First-principles data

We ran r2SCAN meta-GGA on YNi2Zn9 (I41/amd) and found that its average atomic basin volume of yttrium from Bader analysis is 16.4 Å^3, its average atomic basin volume of nickel from Bader analysis is 13.8 Å^3 and its average atomic basin volume of zinc from Bader analysis is 14.4 Å^3.

We ran r2SCAN meta-GGA on orthorhombic Nd2Ni7P4 (Pmn21) and found that its average atomic basin volume of neodymium from Bader analysis is 17.4 Å^3, its average atomic basin volume of nickel from Bader analysis is 11.7 Å^3 and its average atomic basin volume of phosphorus from Bader analysis is 15.6 Å^3.

We ran r2SCAN meta-GGA on monoclinic Pd5Zn (C2/m) and found that its average atomic basin volume of palladium from Bader analysis is 15.3 Å^3 and its average atomic basin volume of zinc from Bader analysis is 11.1 Å^3.

We ran r²SCAN+rVV10 on orthorhombic AuPClF3 (Pnma) and found that its average atomic basin volume of gold from Bader analysis is 25.8 Å^3, its average atomic basin volume of phosphorus from Bader analysis is 7.1 Å^3, its average atomic basin volume of chlorine from Bader analysis is 28.9 Å^3 and its average atomic basin volume of fluorine from Bader analysis is 15.0 Å^3.

When cubic Bi2MgS4 (Fd-3m) is calculated with r²SCAN+rVV10, the average atomic basin volume of bismuth from Bader analysis is 21.3 Å^3, the average atomic basin volume of magnesium from Bader analysis is 6.8 Å^3 and the average atomic basin volume of sulfur from Bader analysis is 32.9 Å^3.

We ran r2SCAN meta-GGA on rhombohedral Ce3Nd4SmN8 (R-3m) and found that its average atomic basin volume of cerium from Bader analysis is 17.8 Å^3, its average atomic basin volume of neodymium from Bader analysis is 17.9 Å^3, its average atomic basin volume of samarium from Bader analysis is 16.5 Å^3 and its average atomic basin volume of nitrogen from Bader analysis is 15.6 Å^3.

When rhombohedral BaCu4As2 (R-3m) is calculated with r2SCAN meta-GGA, the average atomic basin volume of barium from Bader analysis is 26.8 Å^3, the average atomic basin volume of copper from Bader analysis is 13.1 Å^3 and the average atomic basin volume of arsenic from Bader analysis is 23.0 Å^3.

When monoclinic La6Ti3O5Se9 (C2/m) is calculated with r2SCAN meta-GGA, the average atomic basin volume of lanthanum from Bader analysis is 20.1 Å^3, the average atomic basin volume of titanium from Bader analysis is 9.7 Å^3, the average atomic basin volume of oxygen from Bader analysis is 13.1 Å^3 and the average atomic basin volume of selenium from Bader analysis is 30.4 Å^3.

When monoclinic AgMg(SeO3)2 (C2/m) is calculated with r2SCAN meta-GGA, the average atomic basin volume of silver from Bader analysis is 18.4 Å^3, the average atomic basin volume of magnesium from Bader analysis is 4.8 Å^3, the average atomic basin volume of selenium from Bader analysis is 16.5 Å^3 and the average atomic basin volume of oxygen from Bader analysis is 15.0 Å^3.

When orthorhombic Na4RaBr6 (Cmcm) is calculated with r²SCAN+rVV10, the average atomic basin volume of sodium from Bader analysis is 9.6 Å^3, the average atomic basin volume of radium from Bader analysis is 30.9 Å^3 and the average atomic basin volume of bromine from Bader analysis is 41.5 Å^3.

We ran r2SCAN meta-GGA on tetragonal MgNiAu2 (P4/mmm) and found that its average atomic basin volume of magnesium from Bader analysis is 5.2 Å^3, its average atomic basin volume of nickel from Bader analysis is 13.1 Å^3 and its average atomic basin volume of gold from Bader analysis is 21.3 Å^3.

We ran r²SCAN+U on BaAcCrO4 (I4mm) and found that its average atomic basin volume of barium from Bader analysis is 21.7 Å^3, its average atomic basin volume of chromium from Bader analysis is 7.6 Å^3, its average atomic basin volume of actinium from Bader analysis is 21.2 Å^3 and its average atomic basin volume of oxygen from Bader analysis is 13.0 Å^3.

We ran r2SCAN meta-GGA on orthorhombic Ca4Pd3Zn (Pmm2) and found that its average atomic basin volume of calcium from Bader analysis is 15.3 Å^3, its average atomic basin volume of palladium from Bader analysis is 33.9 Å^3 and its average atomic basin volume of zinc from Bader analysis is 29.5 Å^3.

When tetragonal TiPd12Bi3 (P4/mmm) is calculated with r2SCAN meta-GGA, the average atomic basin volume of titanium from Bader analysis is 9.7 Å^3, the average atomic basin volume of palladium from Bader analysis is 16.6 Å^3 and the average atomic basin volume of bismuth from Bader analysis is 18.9 Å^3.

We ran r²SCAN+U on monoclinic Li6Fe5O12 (C2) and found that its average atomic basin volume of lithium from Bader analysis is 2.8 Å^3, its average atomic basin volume of iron from Bader analysis is 7.1 Å^3 and its average atomic basin volume of oxygen from Bader analysis is 13.0 Å^3.

When rhombohedral Ca2ScNi9 (R-3m) is calculated with r2SCAN meta-GGA, the average atomic basin volume of calcium from Bader analysis is 12.1 Å^3, the average atomic basin volume of scandium from Bader analysis is 11.2 Å^3 and the average atomic basin volume of nickel from Bader analysis is 14.3 Å^3.

When Sc6Pt5Zn (Immm) is calculated with r2SCAN meta-GGA, the average atomic basin volume of scandium from Bader analysis is 10.3 Å^3, the average atomic basin volume of platinum from Bader analysis is 26.6 Å^3 and the average atomic basin volume of zinc from Bader analysis is 18.9 Å^3.

When C5H9NO6S (P-1) is calculated with r²SCAN+rVV10, the average atomic basin volume of carbon from Bader analysis is 5.8 Å^3, the average atomic basin volume of hydrogen from Bader analysis is 3.9 Å^3, the average atomic basin volume of oxygen from Bader analysis is 16.6 Å^3, the average atomic basin volume of nitrogen from Bader analysis is 11.8 Å^3 and the average atomic basin volume of sulfur from Bader analysis is 25.1 Å^3.

We ran r2SCAN meta-GGA on tetragonal Np2Rh2In (P4/mbm) and found that its average atomic basin volume of neptunium from Bader analysis is 20.8 Å^3, its average atomic basin volume of rhodium from Bader analysis is 21.2 Å^3 and its average atomic basin volume of indium from Bader analysis is 23.2 Å^3.

We ran r²SCAN+U on Cr2TeO6 (P42/mnm) and found that its average atomic basin volume of chromium from Bader analysis is 7.7 Å^3, its average atomic basin volume of tellurium from Bader analysis is 8.5 Å^3 and its average atomic basin volume of oxygen from Bader analysis is 11.7 Å^3.

When orthorhombic GdFeON (Pca21) is calculated with r2SCAN meta-GGA, the average atomic basin volume of gadolinium from Bader analysis is 15.7 Å^3, the average atomic basin volume of iron from Bader analysis is 14.3 Å^3, the average atomic basin volume of oxygen from Bader analysis is 13.9 Å^3 and the average atomic basin volume of nitrogen from Bader analysis is 14.7 Å^3.

We ran r2SCAN meta-GGA on monoclinic La2Zn2Al3 (C2/m) and found that its average atomic basin volume of lanthanum from Bader analysis is 24.0 Å^3, its average atomic basin volume of zinc from Bader analysis is 22.8 Å^3 and its average atomic basin volume of aluminum from Bader analysis is 20.1 Å^3.

We ran r2SCAN meta-GGA on trigonal Li3YbSb2 (P-3m1) and found that its average atomic basin volume of lithium from Bader analysis is 3.8 Å^3, its average atomic basin volume of ytterbium from Bader analysis is 17.8 Å^3 and its average atomic basin volume of antimony from Bader analysis is 49.5 Å^3.

When orthorhombic BaCu2Si (Cmcm) is calculated with r2SCAN meta-GGA, the average atomic basin volume of barium from Bader analysis is 28.8 Å^3, the average atomic basin volume of copper from Bader analysis is 18.4 Å^3 and the average atomic basin volume of silicon from Bader analysis is 18.7 Å^3.

When monoclinic Co2Ga9 (P21/c) is calculated with r2SCAN meta-GGA, the average atomic basin volume of cobalt from Bader analysis is 13.3 Å^3 and the average atomic basin volume of gallium from Bader analysis is 15.6 Å^3.

When RbK3H4 (I4/mmm) is calculated with r2SCAN meta-GGA, the average atomic basin volume of rubidium from Bader analysis is 31.0 Å^3, the average atomic basin volume of potassium from Bader analysis is 24.6 Å^3 and the average atomic basin volume of hydrogen from Bader analysis is 21.4 Å^3.

We ran r²SCAN+rVV10 on monoclinic TlScSnTe3 (P21/m) and found that its average atomic basin volume of thallium from Bader analysis is 31.9 Å^3, its average atomic basin volume of scandium from Bader analysis is 12.0 Å^3, its average atomic basin volume of tin from Bader analysis is 26.1 Å^3 and its average atomic basin volume of tellurium from Bader analysis is 41.3 Å^3.

When monoclinic SrLa5N6 (C2/m) is calculated with r2SCAN meta-GGA, the average atomic basin volume of strontium from Bader analysis is 17.7 Å^3, the average atomic basin volume of lanthanum from Bader analysis is 19.9 Å^3 and the average atomic basin volume of nitrogen from Bader analysis is 17.4 Å^3.

When trigonal HfRh3Ga2 (P-3m1) is calculated with r2SCAN meta-GGA, the average atomic basin volume of hafnium from Bader analysis is 12.0 Å^3, the average atomic basin volume of rhodium from Bader analysis is 17.5 Å^3 and the average atomic basin volume of gallium from Bader analysis is 12.0 Å^3.

We ran r2SCAN meta-GGA on tetragonal Hf2TaBi (P4/mmm) and found that its average atomic basin volume of hafnium from Bader analysis is 17.3 Å^3, its average atomic basin volume of tantalum from Bader analysis is 23.0 Å^3 and its average atomic basin volume of bismuth from Bader analysis is 27.8 Å^3.

We ran r²SCAN+rVV10 on monoclinic C11H7BF9N3 (P21) and found that its average atomic basin volume of carbon from Bader analysis is 8.0 Å^3, its average atomic basin volume of hydrogen from Bader analysis is 5.9 Å^3, its average atomic basin volume of boron from Bader analysis is 1.0 Å^3, its average atomic basin volume of nitrogen from Bader analysis is 11.8 Å^3 and its average atomic basin volume of fluorine from Bader analysis is 15.7 Å^3.

When orthorhombic Ca3Pd2Ga9 (Immm) is calculated with r2SCAN meta-GGA, the average atomic basin volume of calcium from Bader analysis is 13.4 Å^3, the average atomic basin volume of palladium from Bader analysis is 20.8 Å^3 and the average atomic basin volume of gallium from Bader analysis is 19.5 Å^3.